- cubic Be-Cu compound Be₅Cu [F4̄3m], on the lattice of Be5Pd: TPSS density of states within about 0.2 eV of the Fermi level 0.162 states/eV per atom
- orthorhombic Mg-Au-In compound Mg₂AuIn [Cmmm]: HSE06 hybrid DFT (remark: doubtful: it includes the strain energy of another functional's geometry) energy of formation -0.30 eV per atom
- trigonal strontium scandium hafnium oxide SrSc₂HfO₆ [P3̄m1]: HSE06 hybrid DFT calculated smallest direct gap 4.872 eV
- tetragonal Al₂CS [P4̄m2]: MACE-MPA-0 (machine-learned potential) lowest optical phonon at the zone centre (negative if imaginary) 193.7 cm⁻¹
- tetragonal silver bismuth selenide Ag₃BiSe₄ [I4̄2m]: r2SCAN meta-GGA energy of formation -0.11 eV per atom
- hexagonal Fe₃Pt₃Sb₂As [P6̄]: DFT (PBEsol) (remark: without LO-TO splitting) top optical phonon 250 cm⁻¹
- rhombohedral ordered Cd₀.₈Hg₀.₂S₀.₈Se₀.₂ [R3m]: DFT-LDA energy of formation -0.56 eV per atom
- ScInN2 [Amm2]: PBE0 calculated smallest direct gap 2.901 eV
- orthorhombic ordered Sc₀.₆In₀.₂Ga₀.₂N [Imm2]: r2SCAN meta-GGA energy of formation -1.29 eV per atom
- monoclinic Sr₂N₂Cl [C2/c], -1% biaxial strain in the (001) plane: MACE-MPA-0 (machine-learned potential) volume 20.5 Å³ per atom
- orthorhombic barium nickel sulfide Ba₂Ni₃S₅ [Cmmm]: PBEsol+DMFT largest lasting moment of a d shell in the paramagnet 0.966 μB, largest instantaneous moment of a d shell 1.138 μB
- tetragonal Mn-In-Al compound MnInAl₂ [I4/mmm]: PBEsol+DMFT largest lasting moment of a d shell in the paramagnet 2.149 μB, largest instantaneous moment of a d shell 2.700 μB
- cubic W-Mo compound WMo₂ [Fd3̄m]: DFT-LDA density of states within about 0.2 eV of the Fermi level 1.300 states/eV per atom
- tetragonal iron disilicide, -0.8% biaxial strain in the (001) plane: DFT-LDA lowest optical phonon at the zone centre (negative if imaginary) 237.0 cm⁻¹
- tetragonal zircon BiVO4 [I41/amd], +1.6% biaxial strain in the (001) plane, other dimensions held: revTPSS energy relative to the unstrained cell 4.566 meV/atom, mean in-plane stress, positive in tension 3.454 GPa
- orthorhombic ordered Cd₀.₇₅Hg₀.₂₅S₀.₂₅Se₀.₂₅Te₀.₅ [Amm2]: r2SCAN meta-GGA mean distance from Cd to its 4 nearest neighbours 2.726 Å
- rhombohedral ordered AlP₀.₄As₀.₂Sb₀.₄ [R3m], -3% biaxial strain in the (0001) plane, other dimensions held: PET-OMat-S (machine-learned potential) energy relative to the unstrained cell 21.30 meV/atom, mean in-plane stress, positive in tension -4.877 GPa
- cubic Ti-Mn-Ga compound TiMn₂Ga [Fm3̄m], on the lattice of WMn2Ga: r2SCAN meta-GGA (remark: doubtful) net moment 1.19 μB per atom
- NaHS [P21/m]: DFT (PBEsol) calculated smallest direct gap 3.119 eV
- monoclinic CdGe₂O₅ [C2/c]: HSE06 hybrid DFT calculated smallest direct gap 3.629 eV
- η-Ti₃N₂, at 15 GPa: r2SCAN meta-GGA lattice constant a 2.935 Å, lattice constant c 21.11 Å, density 5.428 g/cm³, mean distance to the nearest neighbour 2.060 Å, shortest distance from N to its first shell of neighbours 2.053 Å, longest distance from N to its first shell of neighbours 2.087 Å
- cubic cesium rubidium potassium phosphide CsRbKP [F4̄3m]: r2SCAN meta-GGA mean electron mass 0.20 electron masses
- monoclinic ordered Cd₀.₅Zn₀.₅Se₀.₇₅Te₀.₂₅ [Pm]: PET-OMAD-S (machine-learned potential) (remark: without LO-TO splitting) top optical phonon 208 cm⁻¹
- monoclinic Mg₄BiSbN₆ [Cm]: r2SCAN meta-GGA lattice constant a 5.941 Å, lattice constant b 10.35 Å, lattice constant c 5.449 Å, density 5.077 g/cm³, mean distance to the nearest neighbour 2.038 Å, β of the conventional cell 90.16 °
- cubic potassium niobium sulfide K₃NbS₄ [I4̄3m]: MGGAC calculated smallest direct gap 2.837 eV
- orthorhombic ordered PbGe₀.₂₅Sn₀.₇₅ [Amm2], -0.8% biaxial strain in the (010) plane: HSE06 hybrid DFT volume 36.3 Å³ per atom
- orthorhombic In₄NSb₂As [Pmm2]: r²SCAN+D3(BJ)-ATM energy of formation -0.04 eV per atom
- rhombohedral TiRuCN [R3̄m]: N12 (remark: doubtful: it includes the strain energy of another functional's geometry) energy of formation -0.16 eV per atom
- monoclinic ordered Cu₂MgSi₀.₅Ge₀.₅S₄ [Pm]: BEEF-vdW hole mass (harmonic mean over directions) 0.808 m_e
- triclinic ScAsSSe₃ [P1]: DFT (PBEsol) lowest optical phonon at the zone centre (negative if imaginary) 35.10 cm⁻¹
- rhombohedral Pb₂Bi₂STe₄ [R3m]: PBE0 calculated smallest direct gap 1.065 eV
- orthorhombic Nb-Mo compound NbMo₂ [Cmmm]: DFT (PBEsol) volume 16.0 Å³ per atom